| formula | space group | theory | result |
|---|---|---|---|
| NpRhTlS3 | P2_1/m | r²SCAN+rVV10 | Rh–S nearest-neighbor distance 2.32 Å; Np–S nearest-neighbor distance 2.68 Å; Tl–S nearest-neighbor distance 3.16 Å |
| MnCu2Ac3O9 | P-3m1 | r²SCAN+U | Mn–O nearest-neighbor distance 1.90 Å; Cu–O nearest-neighbor distance 1.96 Å; Ac–O nearest-neighbor distance 2.76 Å |
| lead bromoiodide | P3m1 | r²SCAN+rVV10 | Pb–Br nearest-neighbor distance 3.05 Å; Pb–I nearest-neighbor distance 3.22 Å |
| In3Co2La9 | P-3m1 | DFT-r2SCAN | La–Co nearest-neighbor distance 2.62 Å; La–In nearest-neighbor distance 3.69 Å |
| C16H16N2O5S | P21 | r²SCAN+rVV10 | H–N nearest-neighbor distance 1.01 Å; C–H nearest-neighbor distance 1.08 Å; C–O nearest-neighbor distance 1.22 Å; NN C–C separation 1.38 Å; C–N nearest-neighbor distance 1.39 Å; O–S nearest-neighbor distance 1.43 Å |
| PmDyV2O8 | I-4m2 | DFT-r2SCAN | V–O nearest-neighbor distance 1.71 Å; Dy–O nearest-neighbor distance 2.33 Å; Pm–O nearest-neighbor distance 2.36 Å |
| TiNaFr2F6 | C2/m | r²SCAN+U | Ti–F nearest-neighbor distance 1.97 Å; Na–F nearest-neighbor distance 2.27 Å; Fr–F nearest-neighbor distance 3.15 Å |
| LaZrZn4 | P6/mmm | DFT-r2SCAN | NN Zn–Zn separation 2.51 Å; Zr–Zn nearest-neighbor distance 2.89 Å; La–Zn nearest-neighbor distance 3.37 Å |
| AlScB3 | Cmcm | DFT-r2SCAN | NN B–B separation 1.80 Å; Al–B nearest-neighbor distance 2.20 Å; Sc–B nearest-neighbor distance 2.50 Å |
| Ni6SbSe2 | I4mm | DFT-r2SCAN | Ni–Se nearest-neighbor distance 2.28 Å; Ni–Sb nearest-neighbor distance 2.59 Å; NN Ni–Ni separation 2.60 Å |
| ordered Ta0.5Nb0.5As2 | Cm | DFT-r2SCAN | NN As–As separation 2.44 Å; Ta–As nearest-neighbor distance 2.66 Å; Nb–As nearest-neighbor distance 2.67 Å |
| Rb3Ag2CrCl9 | P-3m1 | r²SCAN+U+rVV10 | Cr–Cl nearest-neighbor distance 2.37 Å; Ag–Cl nearest-neighbor distance 2.53 Å; Rb–Cl nearest-neighbor distance 3.52 Å |
| Cu4Pd3Ni | Immm | DFT-r2SCAN | Ni–Cu nearest-neighbor distance 2.43 Å; NN Cu–Cu separation 2.49 Å; Ni–Pd nearest-neighbor distance 2.54 Å; Pd–Cu nearest-neighbor distance 2.57 Å |
| NpTlLiI6 | P-31c | r²SCAN+U | Np–I nearest-neighbor distance 3.01 Å; Li–I nearest-neighbor distance 3.03 Å; Tl–I nearest-neighbor distance 3.48 Å |
| Fr3H2I | P-3m1 | r²SCAN+rVV10 | Fr–H nearest-neighbor distance 3.27 Å; Fr–I nearest-neighbor distance 3.83 Å |
| ZnRu2Ta | P4/mmm | DFT-r2SCAN | Ru–Zn nearest-neighbor distance 2.66 Å; Ta–Ru nearest-neighbor distance 2.66 Å |
| BeNaRbBr4 | P2_1/m | r²SCAN+rVV10 | Be–Br nearest-neighbor distance 2.16 Å; Na–Br nearest-neighbor distance 2.89 Å; Rb–Br nearest-neighbor distance 3.33 Å |
| CsSb2F7 | C2/c | DFT-r2SCAN | Sb–F nearest-neighbor distance 1.96 Å; Cs–F nearest-neighbor distance 3.13 Å |
| UNaBr6 | C2 | r²SCAN+U | U–Br nearest-neighbor distance 2.69 Å; Na–Br nearest-neighbor distance 2.94 Å |
| Hf3ZrC2S2 | P3m1 | DFT-r2SCAN | Hf–C nearest-neighbor distance 2.27 Å; Zr–C nearest-neighbor distance 2.33 Å; Hf–S nearest-neighbor distance 2.65 Å |
| Be13Nd | Fm-3c | DFT-r2SCAN | NN Be–Be separation 2.15 Å; Nd–Be nearest-neighbor distance 3.04 Å |
| MgTlKBr6 | P-31c | r²SCAN+rVV10 | Mg–Br nearest-neighbor distance 2.67 Å; Tl–Br nearest-neighbor distance 2.76 Å; K–Br nearest-neighbor distance 3.22 Å |
| Sr2IrO8H8 | P2_1/c | DFT-r2SCAN | O–H nearest-neighbor distance 0.97 Å; Ir–O nearest-neighbor distance 1.99 Å; Sr–O nearest-neighbor distance 2.49 Å |
| In2MnF5 | Pbcn | r²SCAN+U | Mn–F nearest-neighbor distance 2.11 Å; In–F nearest-neighbor distance 2.22 Å |
| CuPtBa2 | P2_1/m | DFT-r2SCAN | Pt–Cu nearest-neighbor distance 2.64 Å; Ba–Cu nearest-neighbor distance 3.20 Å |
| Ni3MnCa2As4 | P-4m2 | DFT-r2SCAN | Ni–As nearest-neighbor distance 2.37 Å; Mn–As nearest-neighbor distance 2.50 Å; Ca–As nearest-neighbor distance 3.14 Å |
| Y2RuCu3Ga4 | P-4m2 | DFT-r2SCAN | Cu–Ga nearest-neighbor distance 2.39 Å; Ru–Ga nearest-neighbor distance 2.45 Å; Y–Cu nearest-neighbor distance 3.09 Å |
| A15 elemental iron | - | DFT-r2SCAN | NN Fe–Fe separation 2.29 Å |
| WMoRh2 | Pmm2 | DFT-r2SCAN | Mo–Rh nearest-neighbor distance 2.70 Å; W–Rh nearest-neighbor distance 2.70 Å |
| C19H17Cl2PPd | P-1 | r²SCAN+rVV10 | C–H nearest-neighbor distance 1.08 Å; NN C–C separation 1.39 Å; C–P nearest-neighbor distance 1.80 Å; Pd–P nearest-neighbor distance 2.22 Å; Pd–Cl nearest-neighbor distance 2.28 Å |
| Sn2Pt9Mn | P4/mmm | DFT-r2SCAN | Mn–Pt nearest-neighbor distance 2.76 Å; NN Pt–Pt separation 2.76 Å; Pt–Sn nearest-neighbor distance 2.82 Å |
| Pt4PdY | F-43m | DFT-r2SCAN | NN Pt–Pt separation 2.64 Å; Pd–Pt nearest-neighbor distance 3.10 Å; Y–Pt nearest-neighbor distance 3.10 Å |